First-principles data

- rhombohedral hafnium indium carbide (Hf2InC) (#160): r²SCAN formation enthalpy -0.8 eV per atom
- rhombohedral Ca2BiBr (#166), +2% strain along [0001], no Poisson relaxation: HSE lowest q = 0 optical phonon frequency ν_opt (minus sign if imaginary) 17.47 cm-1